{"formula": "InNZr₂", "sg": "R3̄m", "xc": "r²SCAN", "volume [Å³ per atom]": 17.5}
{"formula": "Ir₂LaZr₂", "sg": "I4/mmm", "case": "P = 2 GPa", "xc": "r²SCAN", "volume [Å³ per atom]": 22.5}
{"formula": "N (nitrogen)", "sg": "C2/c", "xc": "r2SCAN+D3(BJ)", "volume [Å³ per atom]": 19.6}
{"formula": "AlAuCu₂", "sg": "Pmmm", "xc": "PET-MAD-S 1.6 (machine-learned potential)", "volume [Å³ per atom]": 13.7}
{"formula": "MgCdTe2", "sg": "P-4m2", "case": "-1.5% biaxial strain in the (001) plane", "xc": "r2SCAN+D3(BJ)", "volume [Å³ per atom]": 33.5}
{"formula": "AlLa₂Zn", "sg": "Cmmm", "xc": "PET-MAD-S 1.6 (machine-learned potential)", "volume [Å³ per atom]": 26.9}
{"formula": "CaSrZn", "sg": "P4/nmm", "xc": "PET-MAD-S 1.6 (machine-learned potential)", "volume [Å³ per atom]": 34.2}
{"formula": "Bi₂CaO₄", "sg": "C2/m", "xc": "GGA-PBEsol", "volume [Å³ per atom]": 17.1}